Simulation summary

| compound | space group | functional | result |
|---|---|---|---|
| AlSb2Zn | I-42d | r2SCAN+rVV10 | mean Bader atomic volume of zinc 18.9 Å3; mean Bader atomic volume of aluminum 10.9 Å3; mean Bader atomic volume of antimony 41.7 Å3 |
| Br2ClI2Nb | P-1 | r2SCAN+rVV10 | mean Bader atomic volume of niobium 12.9 Å3; mean Bader atomic volume of iodine 42.8 Å3; mean Bader atomic volume of bromine 35.5 Å3; mean Bader atomic volume of chlorine 30.5 Å3 |
| Cu2OSc6 | P21/c | r2SCAN meta-GGA | mean Bader atomic volume of scandium 13.4 Å3; mean Bader atomic volume of copper 32.7 Å3; mean Bader atomic volume of oxygen 12.4 Å3 |
| AtHLi2O | Pnma | r2SCAN meta-GGA | mean Bader atomic volume of lithium 3.7 Å3; mean Bader atomic volume of oxygen 22.1 Å3; mean Bader atomic volume of hydrogen 3.2 Å3; mean Bader atomic volume of astatine 67.3 Å3 |
| AgO14P4V2 | P-1 | r2SCAN+U | mean Bader atomic volume of silver 21.7 Å3; mean Bader atomic volume of vanadium 7.3 Å3; mean Bader atomic volume of phosphorus 2.8 Å3; mean Bader atomic volume of oxygen 14.9 Å3 |
| rock-salt NTb | - | r2SCAN meta-GGA | mean Bader atomic volume of terbium 14.5 Å3; mean Bader atomic volume of nitrogen 15.4 Å3 |
| BiInSn2Se5 | Cmc21 | r2SCAN+rVV10 | mean Bader atomic volume of bismuth 23.3 Å3; mean Bader atomic volume of indium 19.6 Å3; mean Bader atomic volume of tin 26.0 Å3; mean Bader atomic volume of selenium 31.3 Å3 |
| Eu2Li6P5 | I4/mmm | r2SCAN meta-GGA | mean Bader atomic volume of lithium 3.5 Å3; mean Bader atomic volume of europium 20.1 Å3; mean Bader atomic volume of phosphorus 32.9 Å3 |
| Zn2InGaO5 | P63/mmc | r2SCAN meta-GGA | mean Bader atomic volume of zinc 10.4 Å3; mean Bader atomic volume of indium 11.8 Å3; mean Bader atomic volume of gallium 7.9 Å3; mean Bader atomic volume of oxygen 13.0 Å3 |
| CoMgSc | Cmcm | r2SCAN meta-GGA | mean Bader atomic volume of scandium 12.5 Å3; mean Bader atomic volume of magnesium 19.8 Å3; mean Bader atomic volume of cobalt 24.3 Å3 |
| NbFe2Ni8 | C2/m | r2SCAN meta-GGA | mean Bader atomic volume of niobium 12.1 Å3; mean Bader atomic volume of iron 10.4 Å3; mean Bader atomic volume of nickel 11.5 Å3 |
| BiMnPa2O8 | I-4 | r2SCAN meta-GGA | mean Bader atomic volume of bismuth 16.6 Å3; mean Bader atomic volume of manganese 9.3 Å3; mean Bader atomic volume of protactinium 15.0 Å3; mean Bader atomic volume of oxygen 12.9 Å3 |
| Al2Ga3La3O14Sn | P321 | r2SCAN meta-GGA | mean Bader atomic volume of lanthanum 18.9 Å3; mean Bader atomic volume of gallium 8.0 Å3; mean Bader atomic volume of aluminum 3.5 Å3; mean Bader atomic volume of tin 9.7 Å3; mean Bader atomic volume of oxygen 14.6 Å3 |
| Mg3Pd12Ta | P4/mmm | r2SCAN meta-GGA | mean Bader atomic volume of magnesium 5.4 Å3; mean Bader atomic volume of tantalum 12.7 Å3; mean Bader atomic volume of palladium 17.9 Å3 |
| LuO6PaSr2 | P21/c | r2SCAN meta-GGA | mean Bader atomic volume of strontium 16.9 Å3; mean Bader atomic volume of lutetium 11.8 Å3; mean Bader atomic volume of protactinium 15.4 Å3; mean Bader atomic volume of oxygen 15.2 Å3 |
| As4Co4Ti3 | Pm | r2SCAN meta-GGA | mean Bader atomic volume of titanium 10.1 Å3; mean Bader atomic volume of cobalt 12.5 Å3; mean Bader atomic volume of arsenic 19.3 Å3 |